Crystal & Space group & System & Method & Remark & Result \\
\hline
monoclinic Al$_{4}$RuOs & C2/m & - & PBE & doubtful: it includes the strain energy of another functional's geometry & E$_{form}$ -0.60 eV per atom \\
rhombohedral BiSbSeTe$_{2}$ & R3m & isolated sheet, layer count 2 & r2SCAN & doubtful & valence band maximum below the vacuum level 4.95 eV \\
TaMoN2 & P-3m1 & - & PBEsol & doubtful: it includes the strain energy of another functional's geometry & E$_{form}$ -0.86 eV per atom \\
orthorhombic ordered Ge$_{0.25}$Si$_{0.75}$O$_{2}$ & Cmmm & point defect Ge$_{\mathrm{Si}}^{0}$ (site 1 of 2), supercell of 24 atoms & PBEsol & - & average outward movement of the atoms coordinating the defect site 0.065 Å; greatest distance moved by any host atom 0.081 Å \\
ScInAl2O6 & R3 & - & r2SCAN & - & hole effective mass (harmonic mean over directions) 2.014 m₀; arithmetic mean of the Voigt and Reuss shear moduli 108.2 GPa; Hill-averaged Young's modulus 273.5 GPa; maximum phonon frequency at Γ (simulation cell) 707.1 1/cm; formation energy referenced to the R3c phases of ScAlO$_{3}$ and InAlO$_{3}$ 4.056 meV per atom; Poisson's ratio (Voigt–Reuss–Hill average) 0.264 \\
tetragonal Ni$_{2}$CoSi$_{6}$(100) slab & I4/mmm & 3.8 Å thick film & PW91 & - & density of electronic states g(E) within roughly 0.2 eV on either side of the Fermi level 0.428 states/eV per atom \\
rhombohedral BAlNP(11-20) slab & R3m & 4.7 Å thick film & WC & - & valence band maximum below the vacuum level 5.15 eV \\
trigonal Te & P3221 & (0001) surface, 7.9 Å film & PBEsol & - & mean nearest-neighbor separation 2.947 Å; geometric slab thickness excluding atomic radii 5.571 Å; minimum distance between any two atoms 2.947 Å \\
trigonal Al$_{6}$SbP$_{2}$As$_{3}$ & P31m & - & PBEsol & - & V/N 22.9 Å³ per atom \\
orthorhombic bismuth selenoiodide & Pnma & point defect V$_{\mathrm{I}}^{0}$, 24-atom supercell, referenced to the pure elements & PBE+D3(BJ) & - & formation energy 2.40 eV \\
Fe2As & P4/nmm & Pt substituting for Fe (12-fold site), 1 in 16 & r2SCAN & - & cell parameter a 3.850 Å; c lattice constant 5.785 Å; average of the 12 shortest interatomic distances from the doping site 2.662 Å; change in average atomic volume 2.137 % \\
tetragonal Sn$_{2}$CuZr & P4/nmm & - & PBEsol & - & V/N 19.5 Å³ per atom \\